Calculations on the Ca-Rh-Sn compound CaRh3Sn2 (P6/mmm, hexagonal) with DFT (PBEsol) yield an energy of formation of -0.5 eV per atom.
Calculations on Hf4InC2As (P-6m2, hexagonal) with MACE-MPA-0 (machine-learned potential) yield an energy of formation of -0.9 eV per atom.
With DFT (r2SCAN), we obtain for Sr3WS6 (strontium tungsten sulfide) (C2/m, monoclinic) an energy of formation of -1.5 eV per atom.
With PET-OMat-S (machine-learned potential), we obtain for HfSn2SSe5 (P3m1) (remark: doubtful: it includes the strain energy of another functional's geometry) an energy of formation of -0.7 eV per atom.